DFT results

Ni5 Pt4 [I4/mmm] / r2SCAN meta-GGA / magnetic moment at the Pt site: 0.37 Bohr magnetons
CsYCuBr6 [P1] / r2SCAN+rVV10 / magnetic moment at the Cu site: 0.50 Bohr magnetons
B2 Fe4 Y1 [Cmmm] / r2SCAN meta-GGA / magnetic moment at the Y site: -0.15 Bohr magnetons / magnetic moment at the B site: -0.19 Bohr magnetons
CoNi14As [Amm2] / r2SCAN meta-GGA / magnetic moment at the Co site: 1.76 Bohr magnetons
Cr1 F6 Na2 Rb1 [P2_1/c] / r2SCAN+U / magnetic moment at the Cr site: 2.40 Bohr magnetons
Cd1 O6 Pb2 Pt1 [Cmmm] / r2SCAN meta-GGA / magnetic moment at the Pt site: 0.08 Bohr magnetons
Rb2PtAs [Cmcm] / r2SCAN+rVV10 / magnetic moment at the Pt site: 0.15 Bohr magnetons / magnetic moment at the As site: 0.11 Bohr magnetons
Cl5 Na1 Np1 Tl1 [C2/c] / r2SCAN+U / magnetic moment at the Np site: 3.70 Bohr magnetons
HgCo(SCN)4 [I-4] / r2SCAN meta-GGA / magnetic moment at the Co site: 2.40 Bohr magnetons
Cu1 Ge3 Ni12 [P4/mmm] / r2SCAN meta-GGA / magnetic moment at the Cu site: 0.04 Bohr magnetons
ordered VFeCoGe0.5Si0.5 [P-4m2] / r2SCAN meta-GGA / magnetic moment at the Fe site: 1.00 Bohr magnetons / magnetic moment at the Co site: 1.24 Bohr magnetons
Ca2 La3 Sb3 [P6_3/mcm] / r2SCAN+rVV10 / magnetic moment at the Ca site: 0.13 Bohr magnetons / magnetic moment at the La site: 0.17 Bohr magnetons / magnetic moment at the Sb site: -0.03 Bohr magnetons